H interstitial at the SiO$_{2}$/Si$_{0.5}$Ge$_{0.5}$(001) interface (Si$_{0.5}$Ge$_{0.5}$ strained to Si), host a-SiO$_{2}$, depth from interface 2: 0.4 Å, bonded neighbors: 1 Si at q = +1, 1 Si at q = -1 by HSE06 (remark: one site in one model; shallow levels aren't counted; includes a wider rearrangement of the stack; its rebonding leaves an atom further out short of a bond; its depth differs with its charge) -> thermodynamically stable charge state for E$_{F}$ at the Si$_{0.5}$Ge$_{0.5}$ valence band maximum 1 e, stable charge state at the CBM of Si$_{0.5}$Ge$_{0.5}$ -1 e
SiH$_{3}$SiH$_{2}$SiH$_{2}$* dissociation to SiH$_{2}$SiH$_{2}$* and SiH$_{3}$* on the mixed Ni/Si termination of NiSi(010) (b < a < c setting) by harmonic transition-state theory on optB88-vdW//rev-vdW-DF2 (remark: the same calculation in rev-vdW-DF2 missed its lab check on barriers; an adsorbate has partly split) -> base-10 logarithm of the forward reaction rate constant in s⁻¹ at 200 °C 7.5, base-10 logarithm of the forward reaction rate constant in s⁻¹ at 300 °C 8.4, base-10 logarithm of the forward reaction rate constant in s⁻¹ at 400 °C 9.1
monoclinic zirconium(IV) oxide (P2$_{1}$/c), Au at the Zr position (Au$_{\mathrm{Zr}}$), μ$_{tot}$(q = -2) = 1 μB, μ$_{tot}$(q = -3) = 0 μB, q = -3 in a metastable atomic configuration by HISS + one-dimensional multiphonon theory with HSE06 coupling (remark: depends on where the coupling is taken; such values missed their lab check badly, and real capture can be far faster) -> direct multiphonon electron capture cross-section at 300 K, charge state -2 7.2e-18 cm²
ordered Hf$_{0.5}$Zr$_{0.5}$O$_{2}$ (Pc), Pt at the Hf position (Pt$_{\mathrm{Hf}}$), polar orthorhombic phase, Hf and Zr in alternate (001) planes, charge +1, spin 1/2, about C1 symmetry, nucleus: Zr with 7 O at 2.01 to 2.38 Å, 2.38 Å from the atom with the most spin by DD-PBE0 on HSE06 geometries (remark: hardly checked against measurements for such a metal; the isotropic part is numerically unsure by about 3 MHz; the isotropic part lacks core polarization) -> a$_{iso}$(⁹¹Zr) 5.57 MHz
W/Cu(100) (single W adatom, 0.25 ML I) by r²SCAN+rVV10 (remark: not checked against measurements; it may sink or react before it hops; the added element's arrangement is assumed) -> lowest hopping diffusion barrier 0.630 eV
Si(111) with one F bonded to every outermost Si atom, etch step ClF(g) → Cl (on the site's own Si) + F (on the site's own Si), with the surface's Si-Si (the named bond) and Si-F parted, and Si-F formed (the first reaction of ClF near the Si-Si back bond of (*Si)3SiF), cell area 1.15 nm² by transition-state theory on RPBE//r²SCAN+rVV10 (remark: r2SCAN+rVV10 missed its lab check on barriers; another bond may react more easily) -> log10 of the pseudo-first-order rate constant in s⁻¹ per free site, from the gas at 1 Torr and 25 °C -11.3, log10 of the pseudo-first-order rate constant in s⁻¹ per free site, from the gas at 1 Torr and 250 °C -5.1, log10 of the pseudo-first-order rate constant in s⁻¹ per free site, from the gas at 1 Torr and 600 °C -1.6
cubic iridium (Ir) (Fm-3m), unsupported (111) film with a thickness of 5.12 nm, made, 23 atomic layers thick, [1-21] transport direction, T = 300 K by r2SCAN (remark: not checked against measurements) -> ballistic conductance per unit width at E − E$_{F}$ = -0.2 eV 112 G₀/nm, ballistic conductance per unit width at E − E$_{F}$ = -0.1 eV 109 G₀/nm, ballistic conductance per unit width at E − E$_{F}$ = +0.1 eV 109 G₀/nm, ballistic conductance per unit width at E − E$_{F}$ = +0.2 eV 108 G₀/nm
single silver solute atom on a substitutional site 4.6 Å below the (100) surface of molybdenum by r²SCAN+rVV10 on rescaled rev-vdW-DF2 geometries (remark: the same calculation in rev-vdW-DF2 missed its lab check on pure metals) -> substitutional energy of Ag at the Mo site (μ_Ag and μ_Mo from the pure solids) 2.17 eV